one-shot HSE06 on r2SCAN+rVV10 orbitals and geometries run on freestanding (001)-oriented Hf0.5Zr0.5O2 thin film 6 cation layers thick, cut from the ferroelectric orthorhombic Pca2_1 phase, polar axis c, Hf and Zr in alternate planes, at +3% biaxial strain, with 1 × (OH⁻ added on the positive face and H⁺ added on the negative face) per 28 Å² cell (remark: not checked against measurements; sensitive to the arrangement of H; the k-mesh can miss a band edge) finished: electron affinity (EA) based on the bulk conduction band edge, on the face with positive polarisation charge = 1.85 eV, χ (bulk CBM, P⁻ surface) = 1.14 eV
r2SCAN+rVV10 run on freestanding (010)-oriented HfO2 thin film 4 cation layers thick, cut from the ferroelectric orthorhombic Pca2_1 phase, c as the polar axis, uptake of 2 H2O per surface in a 26 Å² cell (remark: not checked against measurements; sensitive to the arrangement of H; the k-mesh can miss a band edge) finished: bulk-referenced electron affinity (average of the two surfaces) = 2.25 eV
r2SCAN+rVV10 run on a free-standing (100) film of 6 cation layers cut from polar orthorhombic (Pca21) ZrO2, polar axis c, with 1 HF taken up on each face per 26 Å² cell (remark: not checked against measurements; sensitive to the arrangement of H; the k-mesh can miss a band edge) finished: bulk-referenced electron affinity (average of the two surfaces) = 3.61 eV